Simulation summary

crystal	symmetry	system	functional	remark	E$_{surf}$ [J/m^2]
GaPtGe(110)	F-43m	t$_{film}$ = 4.2 Å	PBEsol	-	1.09
ZnCd$_{4}$S$_{4}$Se(010)	Imm2	t$_{film}$ = 6.1 Å	r2SCAN+D3(BJ)	-	0.60
LaCaAsSe(11-20)	R3m	t$_{film}$ = 6.4 Å	PBEsol	-	1.10
CrPdO$_{4}$(100)	Cmmm	t$_{film}$ = 9.4 Å	AM05	doubtful: it includes the strain energy of another functional's geometry	0.96